| Compound | Symmetry | Case | Theory | Remark | Result |
|---|---|---|---|---|---|
| a-GaZnO (Ga:Zn = 1:1) | - | O atom (neighbours Ga at 1.85 Å (which has 4 O), Ga at 1.86 Å (4 O), Ga at 1.88 Å (4 O); H at 2.22 Å; 2.22 Å from the defect) at interstitial H (charge 0; as H on metal; nearest metals Zn at 1.8 Å, Ga at 2.6 Å, Ga at 2.7 Å, Ga at 2.8 Å and Ga at 2.9 Å) | LAK on r2SCAN geometries | a learned potential made the glass; this form is never the stable one in HSE06 | s-orbital spin population in the atom's PAW sphere 0.004 electrons; p-projected spin density integrated over the atomic PAW sphere 0.060 electrons |
| clean (010) facet of β-Ga$_{2}$O$_{3}$ | - | ligand transfer O* + NbF5 → O-NbF4* + F*, which hands F to a top Ga atom (originally bonded to 3 O), cell area 1.37 nm² | HSE06-D3(BJ)//r2SCAN+rVV10 | not checked against measurements; other bonds change too; the surface is metastable, as it has a lower form | energy change of reaction from isolated reactants to product, best site found -4.75 eV |
| Si$_{36}$N$_{22}$C$_{28}$H$_{54}$ model of a-SiCN:H at 39 at% H | - | reaction Si-CH3 + HF → Si-F + CH4 of one molecule with one Si-CH3 bond, at one 1.85 Å bond picked for a low product, with the attacked Si bonded to 2 N and 2 C, and the leaving C to 3 H and 1 Si at angles of 108°, 110° and 114° to the bond, at the transition state | r2SCAN+rVV10 | the glass is a bond-switching model; the highest of 2 saddles | imaginary wavenumber ν̃‡ with the spectator glass atoms fixed 218 cm⁻¹; Si–C distance (attacked atom to leaving atom) 2.14 Å; separation between the Si under attack and the incoming molecule's F 2.67 Å; distance between the F of the molecule and the transferred H 1.56 Å; separation between the departing carbon and the hydrogen being transferred 1.19 Å |
| gaseous ZrCl3(NH2) | - | name: amidotrichlorozirconium | PBE0-D3(BJ)//ωB97X-D3(BJ) | not checked against measurements | IP_vert 10.22 eV; adiabatic ionisation energy 9.63 eV; vertical electron affinity (VEA) 0.56 eV; electron affinity (adiabatic) 1.02 eV; anion vertical electron detachment energy (VEDE) 1.61 eV |
| anatase titanium dioxide | - | Cu substitutional on Ti, charge +1, spin 2, about Cs symmetry, nucleus: O with 1 Cu at 2.04 Å and 2 Ti at 2.08 to 2.15 Å, 2.04 Å from the atom with the most spin | DD-PBE0 on HSE06 geometries | a lower, rearranged state exists | a$_{iso}$(¹⁷O) -18.6 MHz; ¹⁷O dipolar hyperfine coupling T (A∥ = a$_{iso}$ + 2T) -28.6 MHz; C$_{Q}$(¹⁷O) -12.2 MHz; atomic spin population (Voronoi partitioning) 0.965 electrons |
| cubic LaIn$_{3}$ | Pm$\bar{3}$m, #221 | - | r2SCAN + Boltzmann transport with electron-phonon scattering | this method missed its lab check on Hall coefficients for a constant mean free path | ordinary low-field Hall coefficient R$_{H}$ at 295 K (negative for electrons) -2.92 ×10⁻¹⁰ m³/C; lattice-scattering-limited Hall mobility at 295 K 16 cm2/V·s |
| cubic Si (silicon) | Fd$\bar{3}$m, #227 | slip by 1/6[11$\bar{2}$] on the (111) plane, glide set, electron-doped to 10×10²⁰ e⁻/cm³ | r2SCAN | - | Burgers vector magnitude of the slip 2.223 Å |
| unsupported 6-cation-layer (100) slab cleaved from ferroelectric o-ZrO$_{2}$ (Pca21) | - | c as the polar axis, uptake of 1 H$_{2}$O per surface in a 26 Å² cell | r2SCAN+rVV10 | not checked against measurements | mid-film polar off-centering as a proportion of bulk, measured along the bulk off-centering direction 94 %; mid-film cation–anion polar displacement (in-plane magnitude) 0.270 Å; out-of-plane polar displacement of cations relative to anions at the film centre (magnitude) 0.000 Å |
| Si dangling bond (backed by three N) with added O near the interface of SiO2 on Si3N4 | - | d$_{int}$ = 2.0 Å (in a-Si$_{3}$N$_{4}$, from interface #1) | HSE06 | one site in one model; the defect moves or rebonds away from this site | net magnetic moment (spin only) in charge state 0 1 μB; d(O–H), shortest bond of the O atom, q = 0 0.975 Å; intrinsic atomic orbital (IAO) partial charge of O in charge state 0 -0.85 e; peak single-atom spin from Hirshfeld population analysis, on N, in the 0 charge state 0.69 μB |
| amorphous In-Zn oxide (In:Zn = 2:1) | - | Zn atom (with a share of the trapped electrons; neighbours O at 1.90, 1.94 and 2.19 Å; nearest metal In at 2.72 Å; 1.76 Å from the defect) at an O vacancy holding one H (charge -1; as H on metal; the missing O was bonded to 3 In and 1 Zn; nearest metals Zn at 1.8 Å, In at 1.8 Å, In at 2.2 Å, Zn at 2.9 Å and In at 3.2 Å) | r2SCAN ΔSCF | not checked against measurements; a learned potential made the glass; it may ionize in a larger cell; metals trap two of the electrons, and in HSE06 such forms are almost never as stable as charge +1; without the cell's charged background, about 0.2 eV higher per unit of positive charge | E$_{B}$(Zn 2p) − ⟨E$_{B}$(Zn 2p, defect-free film)⟩ -0.01 eV |
| reaction Ru(EtCp)(dmpd)* → Ru(cyclo[C(CHCH3)CHCHCHCH])(dmpd)* + H* on Ru(10-11) | - | dmpd: 2,4-dimethylpentadienyl | harmonic transition-state theory on RPBE//rev-vdW-DF2 | - | log10 of the reaction probability per incident gas molecule at 300 °C -12.9 |
| a-GaZnO (Ga:Zn = 2:1) | - | Zn atom (neighbours O at 1.85, 1.89 and 1.91 Å; nearest metal Ga at 2.89 Å; 4.3 Å from the defect) at an O vacancy (charge +1; the missing O was bonded to 3 Ga; nearest metals Ga at 1.9 Å, Ga at 2.1 Å, Ga at 2.4 Å, Ga at 2.8 Å and Zn at 3.1 Å) | LAK on r2SCAN geometries | not checked against measurements; a learned potential made the glass; the isotropic part lacks core polarization; this form is never the stable one in HSE06 | isotropic value of the ⁶⁷Zn hyperfine A tensor 17.2 MHz; principal value of A(⁶⁷Zn) with the smallest magnitude 16.6 MHz; ⁶⁷Zn hyperfine tensor eigenvalue of second-largest magnitude 17.0 MHz; ⁶⁷Zn HFC tensor principal value of greatest magnitude 17.9 MHz |
| non-crystalline Si$_{3}$N$_{4}$ with 4.3 surface NH$_{2}$ and 4.3 surface NH per square nanometer | - | reaction N-H* + Si2H6 → N-SiH3* + SiH4, supercell area of 1.16 nm² | rev-vdW-DF2//r2SCAN+rVV10 | not checked against measurements; its edge-sharing tetrahedra may be unusually reactive; one patch of a glass that a learned potential made; the slab has a lower form | adsorbed-product state energy with respect to the isolated reactants -0.91 eV; reaction energy to the fully separated products, referenced to the separated reactants -0.69 eV; E$_{des}$ of the gaseous product 0.22 eV |
| aqueous [Cu(C4H5NO4)(H2O)3] | - | octahedral, doublet, ligand bound by 1 amine N and 2 carboxyl O; ligand, in any protonation state: iminodiacetate | ωB97M-V/SMD//B3LYP-D4 with no outer waters | - | partial charge on Cu from IAO population analysis 1.38 e; intrinsic atomic orbital charge on the iminodiacetate ligand -1.54 e; average IAO charge per water ligand 0.05 e; most positive IAO partial charge among the hydrogen atoms 0.438 e; Cu spin population 0.72 |
| organosilicate glass (SiCOH) with CH3/Si = 1/3 (Si$_{30}$C$_{10}$O$_{55}$H$_{30}$ model) | - | one CH4 molecule | PBE0-D3(BJ) on r2SCAN+rVV10 geometries | not checked against measurements; the glass is a bond-switching model | solution energy at the most stable site (relative to the free gas, negative if bound, median of 5 cells) -0.29 eV |
| amorphous InGaZnO4 (cooled at 270 K/ps) | - | O atom (bonded to 4 Zn; 3.70 Å from the defect) at an O vacancy holding two H (charge +2; as one H on metal and a hydroxyl; the missing O was bonded to 1 In, 1 Ga and 2 Zn; nearest metals Ga at 1.8 Å, Zn at 2.1 Å, In at 2.3 Å, Zn at 2.5 Å and Zn at 3.3 Å) | r2SCAN | not checked against measurements; a learned potential made the glass; without the cell's charged background, about 0.2 eV higher per unit of positive charge; with the core hole its sign may differ | O 1s binding energy shift without final-state effects, relative to the O average in the defect-free film -0.07 eV; initial-state O 1s core-level shift (CLS) from the same atom's binding energy in the pristine structure 0.20 eV |